Ga5GeTi2 (P4/mmm)
functional: r2SCAN
V/N: 15.5 Å^3/atom

Pt8Re (I4/mmm), (301) surface plane
functional: r2SCAN
WF: 5.62 eV

Al2Ba2GeLi2Mg2N8Si (P-4)
functional: HSEsol
ρ: 4.54 g/cm3
energy above the convex hull of competing phases: 17 meV per atom

Ca2Ge3La3 (P63/mcm)
functional: r2SCAN
B_0: 51 GPa

Mn5MoO13 (P-3)
functional: r²SCAN+U+rVV10
G-modulus: 33 GPa
modulus of elasticity in tension: 81 GPa

I3InV (P63/mmc)
functional: r²SCAN+rVV10, without spin-orbit coupling, averaged at 300 K, over all directions
direction-averaged hole mass: 4.45 m₀

AsCuIn2Se2 (I-4m2), (001) surface plane
functional: r²SCAN+rVV10
ionization energy: 5.13 eV

Co12Cu2Pd (C2/m), (001) surface plane, slab: large
functional: r2SCAN
ΔE_H* (r2SCAN): -0.24 eV
ΔE_S* (r2SCAN): -1.08 eV
r²SCAN adsorption energy difference ΔE_H* − ΔE_S*: 0.85 eV

N8ReW3 (P-6m2), (0001) surface plane
functional: r2SCAN
surface energy per unit area: 0.45 J/m2

AlAsBe2GaSbTe2 (P21)
functional: r²SCAN+rVV10
B_0: 62 GPa

H2LiO4V (P21)
functional: r²SCAN+rVV10
G-modulus: 12 GPa
modulus of elasticity in tension: 33 GPa

BeTe2Zn (R3m), (01-18) surface plane
functional: r²SCAN+rVV10
surface energy per unit area: 0.48 J/m2